DFT results

Crystal & Symmetry & Functional & Result \\
\hline
ordered Sc$_{0.5}$In$_{0.5}$N & P4/mmm, no. 123 & PET-OMAD-S+D3(BJ) (machine-learned potential) & lowest zone-center optical phonon frequency (negative if imaginary) 165.6 cm⁻¹ \\
Ga$_2$Al$_3$As$_2$Sb$_3$ & Cm, no. 8 & PET-OMAD-S (machine-learned potential) & lowest zone-center optical phonon frequency (negative if imaginary) 49.82 cm⁻¹ \\
LaPtNiSi$_2$ & I4mm, no. 107 & PET-OMat-S (machine-learned potential) & lowest zone-center optical phonon frequency (negative if imaginary) 100.6 cm⁻¹ \\
Ni$_2$GaSb & Pmn2$_1$, no. 31 & PET-OMat-S (machine-learned potential) & lowest zone-center optical phonon frequency (negative if imaginary) 79.20 cm⁻¹ \\
La$_2$GaAlO$_6$ & R$\bar{3}$, no. 148 & LDA & lowest zone-center optical phonon frequency (negative if imaginary) 29.42 cm⁻¹; orientationally averaged electronic relative permittivity ε$_r$,∞ 4.726; n$_{avg}$ (long-wavelength limit, mean over directions) 2.174; birefringence n$_∥$ − n$_⊥$ relative to the optic axis -0.039 \\
CoCuGaAs & Pmn2$_1$, no. 31 & PBE & lowest zone-center optical phonon frequency (negative if imaginary) 89.57 cm⁻¹ \\
HfSiC$_2$ & R3m, no. 160 & SevenNet-l3i5 (machine-learned potential) & lowest zone-center optical phonon frequency (negative if imaginary) 141.0 cm⁻¹ \\
CoNiCuSn & P2$_1$/m, no. 11 & MACE-MPA-0 (machine-learned potential) & lowest zone-center optical phonon frequency (negative if imaginary) 86.13 cm⁻¹ \\
PtPdSi$_2$ & Pmn2$_1$, no. 31 & PBEsol & lowest zone-center optical phonon frequency (negative if imaginary) 62.61 cm⁻¹ \\
ordered GaP$_{0.4}$As$_{0.6}$ & Imm2, no. 44 & PBEsol & lowest zone-center optical phonon frequency (negative if imaginary) 61.72 cm⁻¹ \\
Ga2AsBi & P3m1 & PET-OMat-S (machine-learned potential) & lowest zone-center optical phonon frequency (negative if imaginary) 31.79 cm⁻¹ \\
PdNiAgIn$_2$ & P3m1, no. 156 & SevenNet-0 (machine-learned potential) & lowest zone-center optical phonon frequency (negative if imaginary) 66.48 cm⁻¹ \\
NbMoN$_2$ & P$\bar{6}$m2, no. 187 & PET-OMAD-S (machine-learned potential) & lowest zone-center optical phonon frequency (negative if imaginary) 177.1 cm⁻¹ \\
ordered In$_{0.4}$Al$_{0.6}$P & Imm2, no. 44 & PET-OMat-S (machine-learned potential) & lowest zone-center optical phonon frequency (negative if imaginary) 61.74 cm⁻¹ \\
In2PSb & R-3m & PBE & lowest zone-center optical phonon frequency (negative if imaginary) 68.65 cm⁻¹ \\
Hf4AgIn & C2/m & PET-OMAD-S (machine-learned potential) & lowest zone-center optical phonon frequency (negative if imaginary) 35.45 cm⁻¹ \\
Cd$_2$Hg$_3$SeTe$_4$ & Imm2, no. 44 & PBEsol & lowest zone-center optical phonon frequency (negative if imaginary) 17.52 cm⁻¹ \\
TiNbGe$_2$ & Cmmm, no. 65 & PBEsol & lowest zone-center optical phonon frequency (negative if imaginary) 34.93 cm⁻¹ \\
In5P4As & I-4m2 & PBE & lowest zone-center optical phonon frequency (negative if imaginary) 43.58 cm⁻¹ \\
CdHgSTe & R3m, no. 160 & Stillinger-Weber (force field) & lowest zone-center optical phonon frequency (negative if imaginary) 55.75 cm⁻¹ \\
ZrTiGeSi$_3$ & C2, no. 5 & PET-MAD-S 1.6 (machine-learned potential) & lowest zone-center optical phonon frequency (negative if imaginary) 114.5 cm⁻¹ \\
Al3As2Sb & Imm2 & PBEsol & lowest zone-center optical phonon frequency (negative if imaginary) 71.34 cm⁻¹ \\
ThCu$_2$Ge$_2$ & I4/mmm, no. 139 & PBEsol & lowest zone-center optical phonon frequency (negative if imaginary) -40.77 cm⁻¹ \\
AgCu$_2$Sn & P2$_1$/m, no. 11 & MACE-MPA-0 (machine-learned potential) & lowest zone-center optical phonon frequency (negative if imaginary) 62.03 cm⁻¹ \\
IrCS$_4$ & P2$_1$/c, no. 14 & PBEsol & lowest zone-center optical phonon frequency (negative if imaginary) 73.89 cm⁻¹ \\
Ti2SiGe & C2/m & PET-OMat-S (machine-learned potential) & lowest zone-center optical phonon frequency (negative if imaginary) 103.1 cm⁻¹ \\
Cd$_2$Hg$_3$ZnTe$_6$ & Cm, no. 8 & MACE-MPA-0 (machine-learned potential) & lowest zone-center optical phonon frequency (negative if imaginary) 24.70 cm⁻¹ \\
CoAg & P$\bar{6}$m2, no. 187 & PBEsol & lowest zone-center optical phonon frequency (negative if imaginary) 99.66 cm⁻¹ \\
GaAl$_3$As$_3$Sb & Cm, no. 8 & PET-OMAD-S (machine-learned potential) & lowest zone-center optical phonon frequency (negative if imaginary) 54.81 cm⁻¹ \\
Al$_2$B$_2$N$_3$P & Cm, no. 8 & PET-MAD-S 1.6 (machine-learned potential) & lowest zone-center optical phonon frequency (negative if imaginary) 158.1 cm⁻¹ \\
CoPt & Pmma & PBEsol & lowest zone-center optical phonon frequency (negative if imaginary) 73.19 cm⁻¹ \\
In$_2$AlAs$_2$Sb & Imm2, no. 44 & PBE & lowest zone-center optical phonon frequency (negative if imaginary) 43.64 cm⁻¹ \\